Simulation summary

Q: What does rev-vdW-DF2 give for AlH3Br adsorbed on the Al-terminated (110) surface of γ-TiAl (remark: a bond is so stretched that an adsorbate may be little more than its pieces; some starts fell apart, so it may be short-lived)?
A: The shortest bond from adsorbate Al to surface Ti is 2.75 Å, the shortest bond from adsorbate Al to surface Al is 2.77 Å, the shortest bond from adsorbate H to surface Ti is 1.85 Å, the shortest bond from adsorbate H to surface Al is 1.76 Å, the Al-Br bond length within the adsorbate is 2.31 Å and the Al-H bond length within the adsorbate is 1.78 Å.